Calculated properties

amorphous InGaZnO4, O atom (bonded to 2 Ga and 1 Zn; 2.82 Å from the defect) at interstitial H (charge -1; as a hydroxyl; nearest metals Zn at 2.4 Å, Ga at 2.5 Å, Ga at 2.7 Å, Zn at 2.9 Å and Zn at 2.9 Å)
functional: r2SCAN meta-GGA
remark: such values missed their lab check; a learned potential made the glass; it may ionize in a larger cell; metals trap two of the electrons, and in HSE06 such forms are almost never as stable as charge +1
C_Q (e²qQ/h) of ¹⁷O: 4.14 MHz
asymmetry parameter of the nuclear quadrupole interaction: 0.71